[r2SCAN] ordered In0.5Ga0.5F2 in C2/c: average Bader volume of In = 30.1 Å^3, average Bader volume of Ga = 6.6 Å^3, average Bader volume of F = 14.2 Å^3
[r2SCAN] Y4C2Sb in Cmcm: average Bader volume of Y = 16.6 Å^3, average Bader volume of C = 22.2 Å^3, average Bader volume of Sb = 40.0 Å^3
[r2SCAN] ordered Y2CTe0.5Se0.5 in P-6m2: average Bader volume of Y = 14.9 Å^3, average Bader volume of C = 22.2 Å^3, average Bader volume of Te = 35.9 Å^3, average Bader volume of Se = 30.8 Å^3
[r2SCAN] Mn4B3 in Pnma: average Bader volume of Mn = 9.4 Å^3, average Bader volume of B = 8.3 Å^3
[r2SCAN] Sr2Mg3GaSn4 in P-4m2: average Bader volume of Sr = 22.6 Å^3, average Bader volume of Mg = 8.0 Å^3, average Bader volume of Ga = 25.1 Å^3, average Bader volume of Sn = 45.5 Å^3
[r2SCAN] La2FePd3As4 in P-4m2: average Bader volume of La = 21.8 Å^3, average Bader volume of Fe = 14.2 Å^3, average Bader volume of Pd = 18.8 Å^3, average Bader volume of As = 20.1 Å^3
[r2SCAN] PdZn3Al12 in P4/mmm: average Bader volume of Pd = 24.0 Å^3, average Bader volume of Zn = 17.3 Å^3, average Bader volume of Al = 14.4 Å^3
[r²SCAN+rVV10] ordered InTe0.75Se0.25 in P2/c: average Bader volume of In = 22.4 Å^3, average Bader volume of Te = 35.8 Å^3, average Bader volume of Se = 30.3 Å^3